Computed values

| formula | symmetry | system | functional | theoretical energy gap [eV] |
|---|---|---|---|---|
| TiTaCu | P4/nmm | (100) surface, 8.0 Å film | HSE06 | 0.0 |
| ScHf<sub>2</sub>NiCu<sub>2</sub>Al<sub>3</sub> | Amm2, #38 | - | HSE06 | 0.0 |
| Ta-Nb-Mo compound TaNb<sub>3</sub>Mo | P-1, #2 | (100)-oriented surface, slab thickness = 10.3 Å | r2SCAN+SOC | 0.0 |
| Y-Lu-Sc-Pd compound YLu<sub>2</sub>Sc<sub>3</sub>Pd<sub>6</sub> | Immm, #71 | - | HSE06 | 0.0 |